Relaxed structures from a DFT study of these cases:
- a Si vacancy with added H near the interface of pseudomorphic Si0.5Ge0.5 on Si(001)
- a Si vacancy near the interface of pseudomorphic Si0.5Ge0.5 on Si(001)

They can include metastable forms and reference structures, such as a clean host or a free molecule. Learned potentials proposed many of the starting structures, and made any amorphous part.

A periodic cell (Ge60HSi179, charge -2, net moment 1 μB), relaxed in HSE06:
240
Lattice="12.174 0 0 0 12.174 0 0 0 33.1968" pbc="T T T"
Ge 7.91 0.601 0.683
Si 11.593 1.824 0.666
Si 3.045 3.026 0.724
Si 6.672 4.272 0.665
Ge 10.346 5.477 0.66
Ge 1.835 6.675 0.709
Si 5.466 7.974 0.681
Ge 9.118 9.169 0.695
Ge 0.632 10.317 0.692
Si 4.27 11.579 0.719
Ge 6.072 6.115 2.048
Ge 0.025 0.025 2.108
Si 3.651 1.211 2.107
Ge 7.247 2.457 2.105
Ge 10.996 3.631 2.095
Si 2.412 4.818 2.108
Ge 9.786 7.321 2.127
Si 1.228 8.5 2.121
Si 4.892 9.769 2.092
Si 8.477 10.966 2.123
Si 1.864 0.615 3.514
Si 5.441 1.79 3.517
Ge 9.126 3.042 3.522
Si 0.626 4.258 3.52
Ge 4.227 5.475 3.499
Ge 7.897 6.731 3.527
Si 11.638 7.878 3.518
Ge 3.057 9.15 3.509
Si 6.68 10.364 3.51
Ge 10.316 11.556 3.508
Ge 1.22 2.426 4.947
Ge 4.857 3.616 4.946
Si 0.023 6.062 4.891
Si 3.643 7.304 4.905
Si 7.28 8.563 4.898
Ge 10.99 9.696 4.91
Si 2.463 11.004 4.907
Si 6.075 12.17 4.901
Ge 9.719 1.209 4.997
Ge 8.493 4.872 4.97
Si 7.842 0.611 6.333
Ge 1.841 6.654 6.321
Ge 5.47 7.898 6.297
Ge 9.116 9.083 6.329
Ge 0.642 10.413 6.341
Si 4.263 11.593 6.281
Si 11.572 1.809 6.383
Si 3.033 3.05 6.373
Si 6.681 4.212 6.36
Ge 10.394 5.471 6.355
Si 7.255 2.406 7.723
Si 10.988 3.616 7.737
Ge 4.844 9.773 7.71
Ge 8.543 10.981 7.732
Si 0.001 0.031 7.794
Ge 3.652 1.207 7.754
Si 2.459 4.841 7.76
Ge 6.077 6.043 7.764
Si 9.713 7.269 7.769
Ge 1.195 8.515 7.751
Ge 9.122 3.003 9.089
Si 7.917 6.68 9.139
Si 1.813 0.606 9.172
Si 5.481 1.854 9.157
Ge 0.627 4.224 9.175
Si 4.241 5.43 9.166
Ge 11.517 7.888 9.2
Ge 3.028 9.143 9.196
Ge 6.694 10.359 9.164
Si 10.375 11.537 9.152
Ge 8.508 4.853 10.537
Ge 6.1 0.052 10.594
Ge 9.729 1.168 10.567
Si 1.261 2.395 10.59
Si 4.83 3.624 10.55
Si 0.026 6.058 10.586
Ge 3.654 7.249 10.599
Ge 7.306 8.484 10.582
Si 10.905 9.743 10.57
Si 2.392 10.989 10.556
Si 7.93 0.599 12.031
Ge 11.596 1.786 11.991
Si 3.052 3.021 11.972
Ge 6.661 4.197 11.98
Ge 10.362 5.467 11.977
Si 1.813 6.621 11.987
Si 5.485 7.869 11.992
Si 9.117 9.172 11.979
Ge 0.574 10.351 11.959
Ge 4.209 11.585 11.975
Si 3.647 1.239 13.383
Si 7.323 2.393 13.409
Ge 10.939 3.619 13.448
Si 2.429 4.819 13.368
Ge 6.05 6.057 13.433
Ge 9.681 7.326 13.387
Ge 1.212 8.47 13.365
Ge 4.885 9.711 13.372
Si 8.548 10.962 13.385
Si 12.142 12.137 13.417
Ge 1.822 0.59 14.766
Ge 5.485 1.784 14.824
Si 9.082 3.006 14.831
Si 0.635 4.251 14.773
Si 4.198 5.423 14.804
Si 7.897 6.65 14.818
Ge 11.528 7.941 14.832
Ge 3.055 9.063 14.826
Ge 6.733 10.355 14.814
Si 10.338 11.541 14.793
Ge 1.208 2.444 16.21
Si 4.861 3.647 16.19
Si 8.506 4.837 16.179
Ge 0.013 6.05 16.202
Si 3.663 7.221 16.206
Ge 7.301 8.463 16.242
Si 10.912 9.772 16.228
Ge 2.457 10.943 16.247
Ge 9.659 1.148 16.253
Si 6.074 12.133 16.272
Si 11.54 1.798 17.595
Si 3.077 3.026 17.587
Si 6.689 4.24 17.555
Si 10.324 5.429 17.56
Si 1.847 6.691 17.59
Si 5.41 7.922 17.605
Si 9.129 9.145 17.633
Si 0.57 10.339 17.582
Si 7.862 0.427 17.73
Si 4.311 11.452 17.662
Si 3.675 1.181 18.926
Si 7.297 2.397 18.919
Si 10.942 3.63 18.937
Si 2.453 4.86 18.939
Si 6.097 6.086 18.909
Si 9.75 7.27 18.902
Si 1.22 8.524 18.939
Si 12.155 12.158 18.953
Si 5.104 9.732 19.078
Si 8.335 10.722 19.199
Si 3.103 9.168 20.198
Si 1.83 0.611 20.279
Si 5.457 1.89 20.295
Si 9.11 3.044 20.289
Si 0.608 4.262 20.277
Si 4.27 5.52 20.286
Si 7.908 6.755 20.27
Si 11.56 7.907 20.273
Si 10.297 11.527 20.263
H 6.367 11.155 20.812
Si 7.353 8.795 21.331
Si 9.738 1.204 21.625
Si 1.22 2.44 21.634
Si 4.863 3.708 21.646
Si 8.519 4.909 21.614
Si 0.017 6.098 21.635
Si 3.677 7.375 21.61
Si 10.971 9.744 21.642
Si 2.457 10.951 21.612
Si 6.05 0.129 21.71
Si 5.593 8.032 22.832
Si 9.095 9.128 22.919
Si 7.924 0.644 23.015
Si 11.561 1.834 22.984
Si 3.04 3.071 22.994
Si 6.706 4.306 22.991
Si 10.351 5.498 22.983
Si 1.859 6.725 22.973
Si 0.632 10.355 22.976
Si 4.237 11.605 23.012
Si 0.006 0.006 24.338
Si 10.96 3.67 24.341
Si 2.443 4.903 24.345
Si 6.102 6.188 24.275
Si 9.741 7.342 24.323
Si 1.231 8.537 24.343
Si 4.897 9.751 24.303
Si 8.532 10.95 24.321
Si 3.638 1.25 24.363
Si 7.316 2.477 24.356
Si 1.817 0.634 25.712
Si 5.484 1.853 25.703
Si 9.141 3.07 25.715
Si 0.613 4.288 25.7
Si 4.293 5.524 25.666
Si 7.92 6.723 25.682
Si 11.569 7.931 25.694
Si 3.072 9.145 25.678
Si 6.703 10.366 25.687
Si 10.347 11.573 25.692
Si 4.882 3.69 27.045
Si 3.661 7.323 27.049
Si 2.449 10.97 27.045
Si 6.093 0.016 27.052
Si 9.746 1.229 27.06
Si 1.217 2.464 27.066
Si 8.524 4.899 27.059
Si 0.003 6.112 27.064
Si 7.31 8.541 27.052
Si 10.962 9.755 27.06
Si 7.914 0.622 28.418
Si 11.57 1.843 28.425
Si 3.056 3.072 28.411
Si 6.703 4.276 28.422
Si 10.35 5.499 28.424
Si 1.837 6.715 28.418
Si 5.485 7.923 28.411
Si 9.131 9.147 28.421
Si 0.623 10.365 28.409
Si 4.267 11.582 28.412
Si 0.02 0.015 29.778
Si 3.657 1.237 29.771
Si 7.303 2.442 29.785
Si 10.959 3.667 29.785
Si 2.446 4.89 29.781
Si 6.084 6.097 29.78
Si 9.733 7.32 29.784
Si 1.225 8.544 29.777
Si 4.874 9.748 29.766
Si 8.523 10.974 29.784
Si 5.469 1.839 31.148
Si 9.133 3.048 31.142
Si 0.624 4.265 31.138
Si 7.902 6.706 31.144
Si 11.567 7.93 31.129
Si 3.056 9.144 31.139
Si 6.688 10.359 31.135
Si 10.363 11.583 31.13
Si 1.845 0.619 31.15
Si 4.266 5.491 31.156
Si 6.057 -0.001 32.499
Si 9.771 1.229 32.503
Si 1.24 2.443 32.517
Si 4.847 3.655 32.525
Si 8.485 4.863 32.492
Si 0.009 6.1 32.471
Si 3.672 7.329 32.508
Si 7.279 8.533 32.499
Si 10.959 9.756 32.483
Si 2.479 10.968 32.513

A periodic cell (Ge60HSi179, charge -3), relaxed in HSE06:
240
Lattice="12.174 0 0 0 12.174 0 0 0 33.1968" pbc="T T T"
Ge 7.906 0.596 0.683
Si 11.59 1.818 0.667
Si 3.042 3.021 0.724
Si 6.671 4.265 0.666
Ge 10.341 5.471 0.66
Ge 1.831 6.669 0.708
Si 5.462 7.969 0.681
Ge 9.114 9.164 0.696
Ge 0.626 10.309 0.695
Si 4.266 11.573 0.719
Ge 6.072 6.112 2.047
Ge 0.024 0.021 2.109
Si 3.652 1.208 2.107
Ge 7.248 2.453 2.106
Ge 10.996 3.627 2.095
Si 2.411 4.814 2.107
Ge 9.786 7.318 2.128
Si 1.228 8.494 2.123
Si 4.892 9.766 2.093
Si 8.477 10.963 2.124
Si 1.865 0.615 3.513
Si 5.442 1.789 3.517
Ge 9.127 3.04 3.524
Si 0.626 4.257 3.52
Ge 4.227 5.475 3.497
Ge 7.897 6.729 3.527
Si 11.638 7.876 3.519
Ge 3.057 9.15 3.509
Si 6.681 10.363 3.51
Ge 10.316 11.555 3.51
Ge 1.224 2.427 4.947
Ge 4.86 3.617 4.944
Si 0.025 6.062 4.891
Si 3.647 7.305 4.903
Si 7.284 8.565 4.898
Ge 10.994 9.698 4.91
Si 2.468 11.008 4.906
Si 6.08 12.171 4.901
Ge 9.723 1.21 4.999
Ge 8.497 4.872 4.97
Si 7.846 0.614 6.335
Ge 1.846 6.658 6.319
Ge 5.474 7.902 6.296
Ge 9.12 9.088 6.33
Ge 0.647 10.421 6.339
Si 4.268 11.597 6.281
Si 11.577 1.814 6.385
Si 3.037 3.054 6.372
Si 6.685 4.215 6.359
Ge 10.397 5.475 6.357
Si 7.261 2.412 7.724
Si 10.994 3.622 7.738
Ge 1.205 8.524 7.746
Ge 4.853 9.779 7.71
Ge 8.552 10.986 7.735
Si 0.009 0.038 7.796
Ge 3.66 1.213 7.754
Si 2.466 4.846 7.758
Ge 6.085 6.048 7.763
Si 9.72 7.276 7.77
Ge 9.128 3.011 9.089
Si 7.924 6.689 9.139
Si 1.823 0.616 9.172
Si 5.488 1.861 9.159
Ge 0.634 4.233 9.174
Si 4.249 5.437 9.163
Ge 11.528 7.903 9.194
Ge 3.038 9.15 9.194
Ge 6.702 10.367 9.167
Si 10.385 11.546 9.155
Ge 8.518 4.865 10.537
Ge 6.111 0.061 10.597
Ge 9.742 1.18 10.569
Si 1.272 2.407 10.59
Si 4.838 3.635 10.551
Si 0.043 6.077 10.577
Ge 3.668 7.257 10.597
Ge 7.317 8.494 10.584
Si 10.919 9.753 10.572
Si 2.406 10.998 10.553
Si 7.942 0.612 12.033
Ge 11.611 1.799 11.993
Si 3.06 3.037 11.976
Ge 6.668 4.213 11.98
Ge 10.379 5.494 11.963
Si 1.829 6.633 11.985
Si 5.495 7.881 11.994
Si 9.13 9.185 11.979
Ge 0.592 10.36 11.959
Ge 4.219 11.595 11.977
Si 3.656 1.253 13.381
Si 7.335 2.411 13.405
Ge 10.962 3.653 13.429
Si 2.441 4.838 13.376
Ge 6.062 6.073 13.439
Ge 9.695 7.341 13.388
Ge 1.233 8.479 13.367
Ge 4.899 9.723 13.376
Si 8.565 10.976 13.386
Si 12.165 12.147 13.416
Ge 1.843 0.596 14.776
Ge 5.494 1.798 14.818
Si 9.107 3.053 14.8
Si 0.646 4.27 14.78
Si 4.211 5.444 14.818
Si 7.908 6.672 14.822
Ge 11.548 7.956 14.828
Ge 3.072 9.077 14.836
Ge 6.747 10.371 14.816
Si 10.362 11.556 14.787
Ge 9.697 1.205 16.198
Ge 1.225 2.458 16.211
Si 4.874 3.658 16.192
Si 8.517 4.858 16.179
Ge 0.014 6.067 16.212
Si 3.68 7.242 16.229
Ge 7.326 8.488 16.25
Si 10.932 9.782 16.225
Ge 2.494 10.955 16.272
Si 6.101 12.158 16.268
Si 11.553 1.816 17.588
Si 3.091 3.032 17.589
Si 6.699 4.253 17.557
Si 10.315 5.465 17.577
Si 1.854 6.701 17.599
Si 5.441 7.935 17.626
Si 9.143 9.208 17.637
Si 0.588 10.351 17.587
Si 7.929 0.487 17.655
Si 4.365 11.454 17.691
Si 3.691 1.184 18.929
Si 7.313 2.404 18.901
Si 10.938 3.644 18.934
Si 2.454 4.861 18.942
Si 6.102 6.085 18.92
Si 9.716 7.313 18.917
Si 1.223 8.53 18.951
Si 12.154 12.17 18.956
Si 5.154 9.725 19.142
Si 8.275 10.823 19.12
Si 3.112 9.157 20.219
Si 10.262 11.531 20.211
Si 1.837 0.609 20.273
Si 5.476 1.883 20.288
Si 9.111 3.043 20.291
Si 0.604 4.262 20.278
Si 4.268 5.515 20.293
Si 7.881 6.768 20.308
Si 11.548 7.911 20.274
H 6.424 11.151 20.799
Si 7.193 8.757 21.388
Si 9.73 1.188 21.61
Si 1.213 2.432 21.631
Si 4.863 3.693 21.645
Si 8.506 4.904 21.61
Si 12.168 6.092 21.635
Si 3.657 7.35 21.634
Si 10.909 9.747 21.619
Si 2.435 10.94 21.614
Si 6.046 0.107 21.697
Si 5.555 7.942 22.908
Si 9.024 9.102 22.89
Si 7.915 0.629 23.008
Si 11.548 1.822 22.976
Si 3.035 3.055 22.992
Si 6.698 4.29 22.997
Si 10.33 5.491 22.985
Si 1.832 6.706 22.978
Si 0.587 10.342 22.958
Si 4.232 11.578 23.004
Si 10.945 3.659 24.336
Si 2.429 4.883 24.348
Si 6.069 6.129 24.327
Si 9.72 7.343 24.315
Si 1.204 8.529 24.337
Si 4.877 9.722 24.311
Si 8.513 10.929 24.308
Si 12.164 12.168 24.333
Si 3.631 1.227 24.357
Si 7.308 2.456 24.354
Si 1.805 0.617 25.707
Si 5.473 1.834 25.701
Si 9.13 3.055 25.715
Si 0.597 4.271 25.699
Si 4.263 5.484 25.702
Si 7.909 6.705 25.685
Si 11.549 7.913 25.693
Si 3.046 9.133 25.679
Si 6.687 10.35 25.683
Si 10.328 11.556 25.682
Si 2.433 10.956 27.047
Si 9.734 1.211 27.057
Si 1.204 2.446 27.064
Si 4.863 3.655 27.066
Si 8.517 4.886 27.061
Si 12.169 6.098 27.064
Si 3.641 7.309 27.053
Si 7.297 8.527 27.051
Si 10.949 9.742 27.056
Si 6.082 12.173 27.05
Si 7.903 0.609 28.417
Si 11.558 1.827 28.423
Si 3.038 3.045 28.423
Si 6.693 4.261 28.423
Si 10.343 5.485 28.424
Si 1.824 6.7 28.424
Si 5.47 7.911 28.409
Si 9.119 9.136 28.418
Si 0.607 10.353 28.41
Si 4.255 11.568 28.413
Si 0.011 0.003 29.781
Si 3.644 1.217 29.78
Si 7.296 2.43 29.786
Si 10.953 3.655 29.784
Si 2.44 4.876 29.785
Si 6.075 6.086 29.778
Si 9.725 7.309 29.782
Si 1.214 8.533 29.778
Si 4.864 9.736 29.767
Si 8.515 10.963 29.783
Si 5.461 1.828 31.148
Si 9.126 3.038 31.143
Si 0.617 4.254 31.14
Si 7.894 6.698 31.143
Si 11.558 7.921 31.13
Si 3.046 9.134 31.14
Si 6.68 10.35 31.134
Si 10.354 11.574 31.132
Si 1.834 0.603 31.159
Si 4.261 5.479 31.158
Si 9.767 1.222 32.504
Si 1.236 2.435 32.518
Si 4.845 3.647 32.527
Si 8.48 4.856 32.49
Si 0.003 6.092 32.47
Si 3.668 7.32 32.508
Si 7.274 8.525 32.499
Si 10.954 9.748 32.484
Si 2.472 10.956 32.517
Si 6.052 12.165 32.499
